Q: What does r2SCAN+rVV10 give for a (10-12) slab of LaPdSb in P63mc?
A: The specific surface energy is 1.05 J/m2.

Task: estimate the DFT (r2SCAN) result for Fe2AsS3 in P21.
Answer: volume 14.1 Å^3/atom